Compound & Case & Method & Nb-Br distance (breaking bond) [Å] & Nb-Br Mayer bond order (breaking bond) & Si-H distance (breaking bond) [Å] & Si-H Mayer bond order (breaking bond) & Nb-H distance (forming bond) [Å] & Nb-H Mayer bond order (forming bond) \\
\hline
transition state of the gas-phase ligand metathesis of NbBr$_{5}$ with SiH(CH$_{3}$)$_{3}$ yielding NbHBr$_{4}$ and SiBr(CH$_{3}$)$_{3}$ & singlet path & ωB97X-D3(BJ) & 2.69 & 0.67 & 1.80 & 0.25 & 1.75 & 0.63 \\